Compound & Space group & System & Theory & Remark & Result \\
\hline
TiRu2Ni & P4/mmm & - & WC & - & density of states within about 0.2 eV of the Fermi energy 1.000 states/eV per atom; Fermi-surface average of v_F 3.863 10⁵ m/s \\
NbAu3 & Pmmn & - & r2SCAN+SOC & - & density of states within about 0.2 eV of the Fermi energy 0.358 states/eV per atom \\
LaY2RhPd2In3 & Amm2 & - & LAK & - & density of states within about 0.2 eV of the Fermi energy 0.723 states/eV per atom \\
anti-CdI2-type ditantalum carbide & - & +1.5% (11-20) biaxial strain & vdW-DF-C09 & - & density of states within about 0.2 eV of the Fermi energy 0.243 states/eV per atom \\
Sc6BC & P2/m & -0.8% (001) biaxial strain & PBEsol & - & density of states within about 0.2 eV of the Fermi energy 1.146 states/eV per atom; strain-induced change in total energy 1.525 meV atom⁻¹; mean in-plane stress σ_∥ (positive = tensile) -1.338 GPa \\
VCrB2 & Amm2 & - & revTPSS & - & density of states within about 0.2 eV of the Fermi energy 0.549 states/eV per atom; Fermi-surface average of v_F 3.512 10⁵ m/s \\
LaNbB4 & P6/mmm & - & PBEsol & - & density of states within about 0.2 eV of the Fermi energy 0.159 states/eV per atom; arithmetic mean of the Voigt and Reuss shear moduli 203.5 GPa; VRH Young's modulus 459.4 GPa; elastic modulus C11 493.7 GPa; elastic modulus C12 22.67 GPa; elastic modulus C13 103.6 GPa \\
Zr2Al3 & Fdd2 & -3% (001) biaxial strain & rVV10 & - & density of states within about 0.2 eV of the Fermi energy 0.552 states/eV per atom; strain-induced change in total energy 26.25 meV atom⁻¹; mean in-plane stress σ_∥ (positive = tensile) -7.865 GPa \\
Sr2CoSbO6 & I4/m & - & LDA & not the ground state & density of states within about 0.2 eV of the Fermi energy 0.436 states/eV per atom; spin polarization near the Fermi level -25.97 %; highest spin moment of any atom 0.208 μ_B \\
OsO3 (osmium(VI) oxide) & P6/mmm & - & PBEsol+SOC & - & density of states within about 0.2 eV of the Fermi energy 0.483 states/eV per atom; Fermi-surface average of v_F 5.828 10⁵ m/s \\
VMoNi8 & P4/m & -1.6% uniaxial strain along [100] & AM05 & - & density of states within about 0.2 eV of the Fermi energy 1.193 states/eV per atom \\
MgYAu2 & P63/mmc & - & PBEsol+SOC & - & density of states within about 0.2 eV of the Fermi energy 0.620 states/eV per atom \\
Fe6ZnGe & P4/mmm & - & r²SCAN & - & density of states within about 0.2 eV of the Fermi energy 0.412 states/eV per atom; spin polarization near the Fermi level -41.18 %; highest spin moment of any atom 2.688 μ_B \\
LaY2Co2B2O3 & I4/mmm & - & PBEsol & - & density of states within about 0.2 eV of the Fermi energy 0.358 states/eV per atom \\
Cu3NiTe4 & P-43m & - & r2SCAN+rVV10 & - & density of states within about 0.2 eV of the Fermi energy 0.619 states/eV per atom \\
Hf4AlC2Se & P-6m2 & -0.75% (0001) biaxial strain & optB86b-vdW & - & density of states within about 0.2 eV of the Fermi energy 0.200 states/eV per atom \\